Computed values

cluster of 2 Au atoms on the clean rutile TiO2(110) surface, lowest heaped or upright form
functional: r2SCAN+rVV10
remark: depends on the slab's thickness
minimum intra-cluster Au-Au bond length: 2.46 Å
min. distance to a surface oxygen atom: 2.19 Å
sum of the Bader charges of the cluster atoms: 0.00 e
net spin magnetization of the cluster by Hirshfeld partitioning: 0.0 μ_B
E_adh (vs. isolated cluster at its as-adsorbed geometry, positive if bound): 1.36 eV

Au_n (n = 4) on O-precovered Mo(110) (½ ML O in threefold hollows, 2×1 periodicity), lowest flat-lying form
functional: r2SCAN+rVV10
minimum intra-cluster Au-Au bond length: 2.50 Å
min. distance to a surface oxygen atom: 2.26 Å
sum of the Bader charges of the cluster atoms: -0.51 e
net spin magnetization of the cluster by Hirshfeld partitioning: 0.0 μ_B
E_adh (vs. isolated cluster at its as-adsorbed geometry, positive if bound): 6.40 eV